r2SCAN+U predicts that NaPb2PuO6 [R3] has a calculated band-gap energy of 1.63 eV.
r2SCAN+rVV10 predicts that K2U2TiSe6 [C2/m] has a D(EF) of 0.23 per eV per atom.